Calculated properties

monoclinic barium copper iridium oxide BaCuIrO6 (C2); DFT (r2SCAN); K$_0$: 81 GPa
D1a WNi$_4$; DFT (r2SCAN); worst-axis ρ$_{0λ}$: 15.3 ×10⁻¹⁶ Ω m²
CuZn$_6$Ga (#123); DFT (r2SCAN); Ga 4p orbital occupancy per atom: 3.4; Ga 4p-band center vs. E$_F$ (occupied states): -4.14 eV
Sr$_3$Cu$_4$Sn$_4$ (#71); DFT (r2SCAN); reflectance at 450 nm: 39 %; reflectance at 550 nm: 49 %; reflectance at 633 nm: 50 %; reflectance at 650 nm: 50 %
Pd$_6$Au$_5$Sn (#71); DFT (r2SCAN); average QTAIM atomic volume of Pd: 15.5 Å³; average QTAIM atomic volume of Au: 17.8 Å³; average QTAIM atomic volume of Sn: 15.0 Å³
CaIrZnGa (#12); DFT (r2SCAN); imaginary dielectric function ε$_2$ (interband only) at 3 eV: 11; imaginary dielectric function ε$_2$ (interband only) at 5 eV: 5.1
Y$_2$(CN$_2$)NI (#65); DFT (r2SCAN); cell volume per atom: 17.0 Å3/atom
RbRh$_4$O$_8$ (#12); DFT (r2SCAN); ΔH$_f$: -1.12 eV per atom